{"compound": "clean (100)-oriented TiN surface", "system": "tetrakis(dimethylamido)hafnium adsorbed on a full inhibitor layer of butylphosphonic acid (bound by BuPO3H2 → PC4H10O3* + ½ H2; 5.6 per nm²), less one molecule per cell,, 1.78 nm² cell", "method": "rev-vdW-DF2//r2SCAN+rVV10", "remark": "not checked against measurements", "energy of molecular adsorption, with negative values meaning bound [eV]": -0.51}
{"compound": "amorphous Si₃N₄ with surface densities of 4.3 NH₂ and 4.3 NH per nm²", "system": "reaction Ru(chd)(CO)3 → Ru(chd)(CO)2* + CO (Ru(chd)(CO)3 = tricarbonyl(1,3-cyclohexadiene)ruthenium) at a full inhibitor layer of acetic acid (bound by AcOH + NH2* → C2H3O2* + NH3; 4.3 per nm²), less one molecule per cell,, 1.16 nm² cell", "method": "r2SCAN+rVV10", "remark": "not checked against measurements; an unconfirmed saddle; its edge-sharing tetrahedra may be unusually reactive; one patch of a glass that a learned potential made; the slab has a lower form", "E_TS relative to the separated reactants [eV]": 0.88, "activation energy E_a referenced to the adsorbed state [eV]": 1.68, "change in transition-state energy due to the inhibitor (inhibited − uninhibited, most favorable site on each) [eV]": 0.05}
{"compound": "a-In–Ga–Zn–O with cation ratio In:Ga:Zn = 2:1:1", "system": "In atom (bonded to 5 O at 2.07 to 2.32 Å) (the higher in coupling of 2 such), defect-free, quenched sample 7", "method": "r2SCAN", "remark": "such values missed their lab check, which had only other elements; a learned potential made the glass; the sign means little, as η is near 1", "¹¹⁵In nuclear quadrupole coupling constant (C_Q) [MHz]": 88, "electric field gradient asymmetry parameter": 0.90}
{"compound": "initially bare Cu(111), after adding 9.1 Cl per nm²", "system": "one impact of a neutral 50 eV Ar atom, incident along the normal, aimed at a point 0.1 Å from the middle of the widest gap between the top atoms, on a line that passes 0.09 Å from Cu 0.5 Å below the top and 1.39 Å from Cu 2.5 Å below the top, slab at 0 K, depths below the host's highest atom, negative above it", "method": "r2SCAN molecular dynamics", "remark": "the pseudopotentials make the closest collision's repulsion too high; one trajectory, not a mean", "kinetic energy of the substrate at t = 31.4 fs [eV]": 33.26, "kinetic energy of the substrate at t = 45.6 fs [eV]": 36.81, "kinetic energy of the substrate at t = 59.4 fs [eV]": 22.36, "kinetic energy of the substrate at t = 72.6 fs [eV]": 28.27, "kinetic energy of the substrate at t = 85.7 fs [eV]": 21.90, "kinetic energy of the substrate at t = 98.6 fs [eV]": 19.12}
{"compound": "short-circuited metal-ferroelectric-metal capacitor of P4mm BaTiO₃(001) with RuO₂-terminated SrRuO₃(001) as the metal", "system": "17 cation planes thick, ending in BaO, cubic perovskite SrRuO3 strained to fit the film, abrupt single-domain model, with Pb in place of all the outermost cations at its top interface, polarized toward the top interface", "method": "LDA on r2SCAN+rVV10 geometries", "remark": "not checked against measurements; sensitive to spin; a band edge may be pinned at the Fermi level", "out-of-plane electric field E_z inside the film (negative if antiparallel to P) [MV/cm]": -2.1}
{"compound": "loss of one Cl atom from adsorbed MoO₂Cl₂ to the Mo(110) surface, leaving MoO₂Cl* and Cl*, at a NH precoverage of 7.1 per nm²", "system": "1.12 nm² cell", "method": "r2SCAN+rVV10//rev-vdW-DF2", "remark": "the same calculation in rev-vdW-DF2 missed its lab check on clean surfaces' barriers; the layer has a lower arrangement that the search missed; the layer rearranges into a higher form than its reference, and a lower one may exist; the search may have missed a lower arrangement of the layer", "apparent activation energy relative to the gas-phase reactant [eV]": -4.58, "ΔΔE_TS (covered − clean, each vs. gas phase) [eV]": 0.47}
{"compound": "Ge–Ge bond scission by OH⁻ in water for the germanium model cluster Ge(GeH₃)₂(OH)–GeH₃", "system": "3 further explicit waters, etchant at 1 mol/L, associative path", "method": "ωB97M-V/SMD//B3LYP-D4", "remark": "this method missed its lab check", "ΔG_PC relative to isolated reactants (T = 25 °C) [kJ/mol]": 17.6}
{"compound": "regular Si-Si bond near the SiO₂/strained-Si₀.₇₅Ge₀.₂₅(001) interface (lattice-matched in plane to Si)", "system": "1.6 Å into the Si0.75Ge0.25 from interface 1, total charge 0, reaction: Si-Si + H2 → Si-H + H-Si", "method": "r2SCAN+rVV10", "remark": "one path at one site in one model; not checked against measurements", "E_TS − E(site⁰) − E(H₂, gas) [eV]": 2.24, "energy of the reaction-path end point relative to the neutral site and H₂ at infinite separation [eV]": 0.68}